antifluorite Cu2S: theory against experiment

Debye temperature: calculated: PBEsol 275.1 K; PET-OMat-S+D3(BJ) (machine-learned potential) 287.6 K | measured: 145 K (superionic cubic)
Density: calculated: PBE 6.082 g/cm³; r2SCAN 6.26 g/cm³; PBEsol 6.432 g/cm³; r2SCAN+rVV10 6.34 g/cm³ | measured: 5.6 g/cm³ (β, cubic CaF2 type)
Lattice constant a: calculated: PBEsol 5.478 Å; PBE 5.581 Å | measured: 5.629 Å (cubic)